DFT results

compound  space group  case  theory  50th-percentile optical transition energy [eV]  strain energy [meV per atom]  avg. in-plane stress (+ = tension) [GPa]
monoclinic Bi3GaS3Te3  Pm, no. 6  ε_biax = +1.2% in the (001) plane  rev-vdW-DF2  2.482  1.532  0.710